Ag6AlSn [Pmm2] by DFT-PBE => density 8.994 g/cm³, mean distance to the nearest neighbour 2.902 Å, lattice constant a 4.745 Å, lattice constant b 6.025 Å, lattice constant c 5.121 Å, mean distance from the Sn site to its 12 nearest neighbours 2.985 Å
GaScN2 [P4/mmm] by DFT-PBE => formation energy -0.87 eV/atom
MgNaF3 [Pnma], under uniaxial strain of +4.5% in the [100] direction, other dimensions fixed by DFT-PBEsol (remark: doubtful) => hole mass (harmonic mean over directions) 8.476 m_e
PbZnS2 [R-3m] by PET-MAD-S 1.6 (machine-learned potential) => lowest optical phonon at the zone centre (negative if imaginary) -30.43 cm⁻¹